First-principles data

Q: What does r²SCAN+rVV10 give for Ba2SiP4 (I-42d)?
A: The V/N is 26 Å^3/atom.